Computed values

Q: What does DFT (r2SCAN) give for a (1 0 0) slab of K$_{2}$AuBi (Cmcm, orthorhombic)?
A: The surface energy is 0.2 J/m².

Q: What does DFT (r2SCAN) give for a (10$\bar{1}$1) slab of Hf$_{2}$Au (P6$_{3}$/mmc, hexagonal)?
A: The surface energy is 1.6 J/m².

Q: What does DFT (r2SCAN) give for a (1 0 $\bar{1}$) slab of Sr$_{8}$InSn$_{7}$O$_{24}$ (P$\bar{1}$, triclinic)?
A: The surface energy is 1.3 J/m².

Q: What does DFT (r2SCAN) give for a (1 0 1) slab of silver antimonate (Pmma, orthorhombic) (remark: may be polar)?
A: The surface energy is 1.0 J/m².

Q: What does DFT (r2SCAN) give for a (1 2 0) slab of Ag$_{2}$Cd$_{2}$InV$_{3}$O$_{12}$ (Cc, monoclinic)?
A: The surface energy is 0.7 J/m².

Task: estimate the DFT (r2SCAN) result for a (0 0 1) slab of TiMo$_{2}$Sb (P4/nmm, tetragonal).
Answer: surface energy 0.1 J/m²

Task: estimate the r2SCAN+rVV10 result for a (0 1 0) slab of Pd$_{3}$PtInAl (Pmn2$_{1}$, orthorhombic).
Answer: surface energy 1.8 J/m²

Task: estimate the r2SCAN+rVV10 result for the (11-20) surface of wurtzite BeTe (P63mc).
Answer: surface energy 0.5 J/m²

Q: What does DFT (r2SCAN) give for a (10$\bar{1}$2) slab of LaPt$_{2}$Al (P6$_{3}$/mmc, hexagonal)?
A: The surface energy is 1.2 J/m².

Task: estimate the DFT (r2SCAN) result for the (100) surface of Al4GeO8 (F-43m).
Answer: surface energy 0.5 J/m²

Task: estimate the DFT (r2SCAN) result for a (10$\bar{1}$0) slab of tungsten dinitride (P6$_{4}$22, hexagonal) (remark: may be polar).
Answer: surface energy 1.9 J/m²

Q: What does DFT (r2SCAN) give for a (0 0 1) slab of NiAgAl (P4mm, tetragonal) (without spin polarization)?
A: The surface energy is 0.9 J/m².

Q: What does DFT (r2SCAN) give for a (0 1 0) slab of orthorhombic perovskite calcium hafnate?
A: The surface energy is 1.4 J/m².

Q: What does DFT (r2SCAN) give for a (0 1 0) slab of CsMo$_{2}$O$_{6}$ (Cmmm, orthorhombic)?
A: The surface energy is 0.3 J/m².

Q: What does DFT (r2SCAN) give for a (1 1 1) slab of OsPt$_{3}$Si$_{2}$ (P$\bar{4}$m2, tetragonal)?
A: The surface energy is 2.1 J/m².

Task: estimate the r2SCAN+D4 result for a (1 0 3) slab of LaBiO$_{2}$I$_{2}$ (P4mm, tetragonal).
Answer: surface energy 0.5 J/m²

Q: What does r2SCAN+U+rVV10 give for a (2 1 0) slab of cubic perovskite LaCuO$_{3}$?
A: The surface energy is 1.7 J/m².

Task: estimate the r2SCAN+rVV10 result for the (10-1) surface of Al3BN4 (Cm).
Answer: surface energy 2.2 J/m²

Task: estimate the r2SCAN+rVV10 result for a (0 1 0) slab of ordered LiSrSb$_{0.75}$As$_{0.25}$ (Pmn2$_{1}$, orthorhombic).
Answer: surface energy 0.8 J/m²

Task: estimate the r2SCAN+rVV10 result for a (0 1 0) slab of Cu$_{2}$HfI$_{6}$ (Pc, monoclinic).
Answer: surface energy 0.4 J/m²

Task: estimate the DFT (r2SCAN) result for a (3 0 1) slab of Zr$_{3}$Pd$_{4}$P$_{3}$ (Pnma, orthorhombic).
Answer: surface energy 1.7 J/m²

Q: What does DFT (PBEsol) give for the (110) surface of MgPt3 (Pm-3m)?
A: The surface energy is 2.0 J/m².

Q: What does DFT (r2SCAN) give for a (1 1 1) slab of LuNiSi$_{2}$ (Cmcm, orthorhombic) (without spin polarization)?
A: The surface energy is 1.6 J/m².

Task: estimate the r2SCAN+rVV10 result for a ($\bar{1}$ 1 1) slab of Sc$_{3}$Ge$_{6}$SbTe$_{12}$ (P$\bar{1}$, triclinic).
Answer: surface energy 0.4 J/m²